Calculated properties

transition-state theory on ωB97M-V//r2SCAN+rVV10 gives the reaction Ru(PhEt)(Et-chd) → RuC16H22(H)* (in which its Ru-C bond parts, with what it took from the surface in brackets; Ru(PhEt)(Et-chd) = (1-ethyl-1,4-cyclohexadiene)(ethylbenzene)ruthenium) on α-cristobalite SiO2(101) with 4.9 Si-H per nm² (1.63 nm² cell, gas at 10 Pa) (remark: r2SCAN+rVV10 missed its lab check on sticking probabilities; a lower path may exist; the product can fall back, so it assumes a further step that takes 1 s; with estimated vibrations) a lg(r_net / s⁻¹) per site, competing pathways excluded, T = 150 °C of -14.8, a lg(r_net / s⁻¹) per site, competing pathways excluded, T = 250 °C of -12.1, a lg(r_net / s⁻¹) per site, competing pathways excluded, T = 350 °C of -10.5 and a lg(r_net / s⁻¹) per site, competing pathways excluded, T = 450 °C of -10.7. transition-state theory on optB88-vdW//r2SCAN+rVV10 gives the reaction HfCp(OMe)3 → Hf(C5H5)(OMe)2* + OMe* (HfCp(OMe)3 = (cyclopentadienyl)trimethoxohafnium) at a full inhibitor layer of acetylacetone (enol) (bound by Hacac → C5H7O2* + ½ H2; 2.7 per nm²), less one molecule per cell, on bare Cu(111) (1.48 nm² cell, gas at 10 Pa) (remark: not checked against measurements; a lower path may exist; the inhibitors move aside, over an unknown barrier; the product can fall back, so it assumes a further step that takes 1 s; with estimated vibrations) a lg(r_net / s⁻¹) per site, competing pathways excluded, T = 150 °C of -14.9, a lg(r_net / s⁻¹) per site, competing pathways excluded, T = 250 °C of -15.2 and a lg(r_net / s⁻¹) per site, competing pathways excluded, T = 350 °C of -15.4.